First-principles data

Q: What does HSE06 give for Cs2LiGaP2 [Ibam]?
A: The computed VBM–CBM gap is 2.0 eV.

Q: What does r²SCAN+U give for BaW2O6 [C2/m]?
A: The elastic tensor component C46 is 20.2 GPa.